ScAl3 [No. 221], freestanding 0.55-nm-diameter nanowire oriented along the [110] direction, 8 atoms per unit cell, composition Al6Sc2, competing magnetic state with local moments up to 0.06 μ_B summing to 0.12 μ_B by r²SCAN -> relative energy per 8-atom cell (above its nonmagnetic state) -0.003 eV